With r²SCAN, we obtain for LiCsTeCl<sub>6</sub> (P312) a formation energy from the elements of -1.40 eV per atom.
Calculations on Co<sub>4</sub>Rh (P-6m2) with WC (remark: doubtful: it includes the strain energy of another functional's geometry) yield a formation energy from the elements of 0.06 eV per atom.
Calculations on Ir2AlInO8 (P-1) with GGA-PBEsol yield a formation energy from the elements of -1.43 eV per atom.
With PET-OMat-S (machine-learned potential), we obtain for B2Al3In3Sb4As4 (C2) a formation energy from the elements of 0.03 eV per atom.
Calculations on NbTa<sub>2</sub>TiC<sub>4</sub> (P4mm) with r²SCAN yield a formation energy from the elements of -0.84 eV per atom.
With GGA-PBEsol, we obtain for Cu<sub>2</sub>LaMg<sub>6</sub> (P4/mmm) a formation energy from the elements of -0.06 eV per atom.
With rev-vdW-DF2, we obtain for MgSnSi2O6 (C2/c) (remark: doubtful: it includes the strain energy of another functional's geometry) a formation energy from the elements of -2.60 eV per atom.
Calculations on GaRhRuTa (I-4m2) with HSE (remark: doubtful: it includes the strain energy of another functional's geometry) yield a formation energy from the elements of -0.80 eV per atom.
Calculations on VHf<sub>2</sub>N<sub>3</sub> (P-3m1) with r2SCAN-L (remark: doubtful: it includes the strain energy of another functional's geometry) yield a formation energy from the elements of -1.60 eV per atom.
Calculations on Mg<sub>4</sub>CaSrAs<sub>2</sub>P<sub>2</sub> (Cmmm) with DFT-LDA (remark: doubtful: it includes the strain energy of another functional's geometry) yield a formation energy from the elements of -0.82 eV per atom.
With HSE, we obtain for Ga<sub>5</sub>AuTi<sub>6</sub> (Immm) (remark: doubtful: it includes the strain energy of another functional's geometry) a formation energy from the elements of -0.51 eV per atom.
Calculations on InK<sub>4</sub>Br<sub>5</sub> (I4/m) with HSE yield a formation energy from the elements of -1.69 eV per atom.